HISS gives YPd5Sn in No. 123 an average volume per atom of 17.9 Å³ per atom.